DFT results

Calculations on AgCd2GaSe2S2 in Cm with r²SCAN+rVV10 and r²SCAN (remark: signs depend on the cell's orientation) yield an e11 of 0.08 C/m2, an e12 of 0.22 C/m2, an e13 of 0.00 C/m2, an e15 of -0.16 C/m2, an e24 of -0.07 C/m2 and an e26 of 0.23 C/m2.